First-principles data

We ran harmonic transition-state theory on RPBE//rev-vdW-DF2 on conversion of the ring species cyclo[CH(O)CH$_{2}$CH$_{2}$CHCHCH$_{2}$CH$_{2}$CH]* to cyclo[CCH(O)CH$_{2}$CH$_{2}$CHCHCH$_{2}$CH$_{2}$]* with release of H* onto Ir(100) (remark: no saddle was found on the path) and found that its log10(k$_{f}$/s⁻¹) at 200 °C is 13.0, its log10(k$_{f}$/s⁻¹) at 300 °C is 13.1, its log10(k$_{f}$/s⁻¹) at 400 °C is 13.1 and its common logarithm of the rate constant of the back reaction in s⁻¹ per site, at 300 °C and unit coverages is 5.0.
We ran harmonic transition-state theory on r²SCAN+rVV10//rev-vdW-DF2 on the elementary step Rh(acac)2* + O* → Rh(CH$_{3}$C(O)CHC(CH$_{2}$)O)(acac)* + OH* over Rh(100) (acac: acetylacetonate) (remark: the same calculation in rev-vdW-DF2 missed its lab check on barriers) and found that its log10 of the forward reaction rate per site in s⁻¹ at unit coverages and 200 °C is 4.3, its log10 of the forward reaction rate per site in s⁻¹ at unit coverages and 300 °C is 5.6, its log10 of the forward reaction rate per site in s⁻¹ at unit coverages and 400 °C is 6.6 and its common logarithm of the rate constant of the back reaction in s⁻¹ per site, at 300 °C and unit coverages is 3.0.
We ran harmonic transition-state theory on rev-vdW-DF2 on the reaction Ru(Me-amd)2(CO)2* → Ru(Me-amd)2(CO)* + CO* on Ru(10-15) precovered with 1.8 Me-amd per nm² (1.69 nm² cell, Me-amd: N,N'-dimethylacetamidinate) (remark: this method missed its lab check on clean surfaces' barriers; may be too fast, as any rise to the separated fragments isn't counted) and found that its log10(k$_{f}$/s⁻¹) at 200 °C is 7.8, its log10(k$_{f}$/s⁻¹) at 300 °C is 8.6 and its log10(k$_{f}$/s⁻¹) at 400 °C is 9.2.